DFT results

tin zinc fluoride Sn₂ZnF₆ (Immm, #71) by rev-vdW-DF2 => mean electron effective mass 0.56 electron masses
21R-SiC (R3m, #160) by LDA => mean electron effective mass 0.51 electron masses [lab value: SiC (phase not stated): electron mass = 0.6 m_e (mean value)]
CaYScO4 (I4mm) by PBEsol => mean electron effective mass 0.43 electron masses
NaLaZr2O6 (Pmma), Pmma order with 67% unlike pairs by PBEsol (remark: doubtful) => mean electron effective mass 0.72 electron masses
CdMg4O5 (I-4m2) by PBEsol => mean electron effective mass 0.34 electron masses
1T-HfSe2 (P-3m1) by r²SCAN => mean electron effective mass 0.49 electron masses
sodium cadmium telluride Na₂Cd₃Te₄ (P4̄3m, #215) by PBEsol => mean electron effective mass 0.10 electron masses
copper lead zirconium sulfide Cu₂PbZrS₄ (Pm, #6) by PBE (remark: doubtful: the gap is so narrow that the bands may be inverted) => mean electron effective mass 0.91 electron masses
Hg2CrO4 (C2/c) by PBEsol => mean electron effective mass 0.69 electron masses
WZ GaAs, under 1 GPa pressure by PBE (remark: doubtful: the gap is so narrow that the bands may be inverted) => mean electron effective mass 0.02 electron masses [lab value: GaAs (zincblende, F-43m) at ambient pressure: electron mass = 0.068 m_e]
PbGeO₂ (Cmc2₁, #36) by PBEsol => mean electron effective mass 0.31 electron masses
cubic Sn₂K₂O₃, +1.6% (111) biaxial strain, out-of-plane dimension fixed by PBEsol (remark: doubtful) => mean electron effective mass 0.71 electron masses
lead bismuth tantalum oxide Pb₂BiTaO₆ (R3̄, #148) by LDA => mean electron effective mass 0.81 electron masses
TiAlSrLaO₆ (F4̄3m, #216) by PBEsol (remark: doubtful) => mean electron effective mass 1.13 electron masses
Zn₇S₅Se₂ (I4̄m2, #119) by PBEsol+D3 => mean electron effective mass 0.15 electron masses
Ruddlesden–Popper Sr3Ti2O7 (I4/mmm), -0.8% uniaxial strain along [110] by PBE => mean electron effective mass 0.61 electron masses
ordered Mg₀.₅Cd₀.₅Se₀.₇₅Te₀.₂₅ (Cm, #8) by PBE => mean electron effective mass 0.13 electron masses
lead aluminum hafnium oxide PbAl₂HfO₆ (R32, #155) by LDA => mean electron effective mass 0.86 electron masses
Sc2InAlN4 (R3m), R3m order with 30% unlike pairs by r²SCAN => mean electron effective mass 0.61 electron masses
SnGeP2 (R3m) by r2SCAN+rVV10 => mean electron effective mass 0.31 electron masses
ordered Sn₀.₇₅Ge₀.₂₅O (C2/m, #12) by rev-vdW-DF2 => mean electron effective mass 0.41 electron masses
ordered In₀.₅Ga₀.₅S (P6̄m2, #187) by LDA => mean electron effective mass 0.15 electron masses
Pb₄Sb₂S₅Te₂ (R3̄m, #166), uniaxially strained by -2.4% along [11̄00] by vdW-DF-cx (remark: doubtful: the gap is so narrow that the bands may be inverted) => mean electron effective mass 0.09 electron masses
SiGe5N8 (Pm), +1.5% uniaxial strain along [001], other dimensions held by mBJ => mean electron effective mass 0.33 electron masses